{"formula": "GaAl4PAs4", "sg": "Imm2", "xc": "GFN1-xTB (tight binding)", "elastic Debye temperature [K]": 332.9}
{"formula": "ordered Sc0.75In0.25N", "sg": "Pmmm", "xc": "DFT-PBEsol", "elastic Debye temperature [K]": 728.6}
{"formula": "InAl2NAs2", "sg": "Cm", "xc": "PET-OMat-S (machine-learned potential)", "elastic Debye temperature [K]": 356.4}
{"formula": "AgBTe2", "sg": "C2/m", "xc": "DFT-PBEsol", "elastic Debye temperature [K]": 197.4}
{"formula": "K2AuH5", "sg": "I4mm", "xc": "DFT-PBEsol", "elastic Debye temperature [K]": 197.5}
{"formula": "Ga4PAs2Sb", "sg": "Pmm2", "xc": "GFN1-xTB (tight binding)", "elastic Debye temperature [K]": 281.3}
{"formula": "InBN2", "sg": "P-4m2", "xc": "DFT-PBEsol", "elastic Debye temperature [K]": 648.8}
{"formula": "Cu2ScAlS3Se", "sg": "P1", "xc": "DFT-PBEsol", "elastic Debye temperature [K]": 273.8}
{"formula": "Ca4GeSe5", "sg": "I4", "xc": "DFT-PBEsol", "elastic Debye temperature [K]": 316.6}
{"formula": "CaAg2SiS4", "sg": "I-42m", "xc": "DFT-PBEsol", "elastic Debye temperature [K]": 196.8}
{"formula": "K4H3Br", "sg": "Pmmm", "xc": "DFT (LDA)", "elastic Debye temperature [K]": 263.8}
{"formula": "Cs4CuBr3", "sg": "Cmmm", "xc": "DFT-PBEsol", "elastic Debye temperature [K]": 108.4}